Simulation summary

When the band of the Si-O stretch of OH bonded to Si (2 modes per cell) at the reacting site before the step Hf-O-H* + SiCl4 → Hf-O-SiCl3* + HCl (earlier: HfCl4 binds at O-H and loses Cl as HCl, then H2O replaces the grafted group's Cl with OH, releasing HCl (three times)) on α-cristobalite SiO2(101) with 4.9 single silanols per nm² (1.6 nm² cell) is calculated with rev-vdW-DF2 (remark: not checked against measurements), the integrated IR absorption intensity per cell, polarised along the surface normal is 100 km/mol.